First-principles data

We ran r²SCAN on ScOsGe in P-62m and found that its total magnetic moment per atom is 0.00 μB/atom.